With DFT-r2SCAN, we obtain for a zirconium-for-hafnium substitution (ZrHf) in Al3GaHf2 [No. 166] (substitution level 1/8) a density of states within about 0.4 eV of the Fermi energy of 0.321 states/eV per atom.